| Compound | Case | Theory | Remark | out-of-plane electric field Ez inside the film (negative if antiparallel to P) [MV/cm] |
|---|---|---|---|---|
| (0001)-oriented wurtzite AlN between shorted (111)-oriented platinum electrodes | 8 cation planes thick, fcc Pt strained to fit the film, abrupt single-domain model, with 1 N removed and 1 O added for each outermost cation at its top interface, polarized toward the top interface | RPBE on r2SCAN+rVV10 geometries | not checked against measurements; an electrode reconstructed | -13.6 |
| polar Pca2_1 Hf0.5Zr0.5O2(001) slab between two RuAl(110) electrodes held at the same potential | 8 cation planes thick, ordered alloy, CsCl-type RuAl strained to fit the film, abrupt single-domain model, polarization counted from cubic fluorite, with 1/2 O added and 1/2 H added for each outermost cation at its top interface, polarized toward the top interface | PBEsol on r2SCAN+rVV10 geometries | not checked against measurements | 1.4 |
| Rh(001)/P4mm-PbTiO3(001)/Rh(001) junction in short circuit | 16 cation planes thick, ending in TiO2 below and PbO above, fcc Rh strained to fit the film, abrupt single-domain model, polarized away from the top interface | PBEsol on r2SCAN+rVV10 geometries | not checked against measurements; carriers spilled into the film in r2SCAN+rVV10, so barriers and fields reflect a pinned band edge, not the interface | -3.8 |
| short-circuited TaN(111)/Al0.86Sc0.14N(0001)/TaN(111) capacitor with a wurtzite film and N-terminated electrodes | idealized single-domain stack with sharp interfaces, film of 8 cation planes with minority cations ordered in zigzag chains, its in-plane lattice imposed on TaN (NaCl prototype) | r2SCAN+rVV10 | not checked against measurements; an electrode reconstructed | -0.3 |